Simulation summary

compound & space group & system & method & aluminum-27 nuclear quadrupole coupling eQV_zz/h [MHz] & net spin within the atom's Voronoi cell [electrons] \\
\hline
wurtzite aluminium nitride & P6$_{3}$mc & $\mathrm{W_{Al}}$, charge +2, spin 1/2, about Cs symmetry, nucleus: Al with 4 N at 1.86 to 1.95 Å, 3.21 Å from the atom with the most spin, mean of 2 alike & DD-PBE0 on HSE06 geometries & 7.27 & 0.006 \\
theta-Al2O3 & C2/m & F on O's site next to Hf on Al's site, charge -1, spin 1/2, on the O site with 3 Al at a mean 1.83 Å and the Al site with 6 O at a mean 1.93 Å, about C1 symmetry, nucleus: Al with 6 O at 1.85 to 1.98 Å, 3.15 Å from the atom with the most spin & PBEsol on HSE06 geometries & -1.62 & 0.006 \\